First-principles data

Formula; Space group; System; Method; Remark; Result; experiment
ZnN6; P1, #1; In-for-Zn substitution, 1 in every 4 substituted; GGA-PBEsol; doubtful: the cell isn't fully relaxed; substitution energy 1.56 eV; -
2H-CuScO2; -; -; RS-DDH; -; "calculated largest Eg near the Fermi energy 3.882 eV; calculated E_gap (HOMO-LUMO) 3.882 eV"; CuScO2 (phase not stated): optical gap = 3.3 eV
OsLi3O4; C2/m, #12; (010)-oriented surface, d_slab = 5.8 Å; GGA-PBEsol; "not the ground state; doubtful"; work function φ 4.27 eV; -
L10 AuCu; P4/mmm; Sc substituting for Cu, 1 in 16; optB88-vdW; doubtful: it includes the strain energy of another functional's geometry; substitution energy -1.86 eV; -
NiV2Si2; C2/m, #12; (001)-oriented surface, d_slab = 15.2 Å; HSE; doubtful: it includes the strain energy of another functional's geometry; γ_surf 2.72 J/m2; -
Al2CaO4; P21/m, #11; Ta-for-Ca substitution, 1 in every 4 substituted; TASK; -; "total spin magnetic moment of the cell 0.995 Bohr magnetons; maximum atom-resolved spin moment 0.689 Bohr magnetons"; -
Au3Al2; Pnma; Ag substituting for Au (next to 6 Al and 4 Au), 1 in 24; r²SCAN; -; substitution energy 0.76 eV; -
NbTaCSe2; Cm, #8; -; HSE06+D3(BJ); -; "electronic DOS in a window of about ±0.4 eV centered on the Fermi energy 0.168 states/eV per atom; mixing energy relative to Nb2CSe2 and Ta2CSe2 in the R-3m structure -4.440 meV/atom"; -
Ga2Ru3Mn; P2/m, #10; -; r²SCAN; -; average volume per atom 13.4 Å³ per atom; -
Ir2Mo5Ti; P-4m2, #115; neutral Mo vacancy (next to 2 Ti), 32-atom supercell, referenced to the pure elements; r²SCAN; -; defect formation energy 2.02 eV; -
Nb5Si3; Fmmm, #69; Ga-for-Si substitution (9-fold site), 1 in every 12 substituted; r2SCAN+SOC; doubtful: it includes the strain energy of another functional's geometry; substitution energy 0.78 eV; -
Al2AgTi; I-4m2, #119; (100)-oriented surface, d_slab = 3.9 Å; r2SCAN+SOC; -; γ_surf 1.71 J/m2; -